First-principles data

Formula	Space group	Functional	Remark	ΔH_f [eV/atom]
NbTi₅C₆	P-3m1, No. 164	SCAN	doubtful: it includes the strain energy of another functional's geometry	-1.0
LiHfRhSi	F-43m	PET-MAD-S 1.6 (machine-learned potential)	-	-0.7